DFT-r2SCAN predicts that SrGaN in P4/nmm (species: N2) has a decomposition energy per N2 released of 1.91 eV per molecule and a mass loss as N2 in the first decomposition step of 3.3 %. DFT-r2SCAN predicts that Ca3Ga2N4 in C2/c (species: N2) has a decomposition energy per N2 released of 2.19 eV per molecule and a mass loss as N2 in the first decomposition step of 4.4 %.